Ca2Al2O5 (Ima2), Zr substituting for Ca, 1 in 8; PBEsol; substitutional energy: 3.43 eV
Pd₅V₂ (C2/c); SevenNet-0 (machine-learned potential); atomic volume: 14.7 Å³/atom
beta-CNb₂ (P-31m); PBEsol; DOS within ~0.4 eV of EF: 0.484 states/eV per atom
CaGe₃V (P6₃/mmc), (11-20) surface plane, film thickness 9.2 Å; r2SCAN (remark: doubtful: the cells may be in different spin or electronic states, so their differences needn't come from the stated change); electron work function: 4.35 eV